Crystal; Symmetry; System; Functional; Np Mössbauer isomer shift with respect to NpAl2 [mm/s]
K3NpSn2Se6; C2/m; 237Np Mössbauer spectrum; r²SCAN+rVV10; -2
monoclinic Rb2NpPu2S6; C2/m; 237Np nuclear gamma resonance (NGR) spectrum; r²SCAN+rVV10; 0.00
monoclinic Li2ScNpS4; P2/m; 237Np nuclear gamma resonance (NGR) spectrum; r²SCAN; 16
monoclinic Rb2NpI4Cl2; C2/m; 237Np nuclear gamma resonance (NGR) spectrum; r²SCAN; -1